First-principles data

crystal	space group	case	functional	DOS within ~0.4 eV of E_F [states/eV per atom]
Hf6PdAs2	P31m	-	HSE06	0.443
Sr3ScIn12	P4/mmm	neutral Sr interstitial, 32-atom cell	LDA	0.520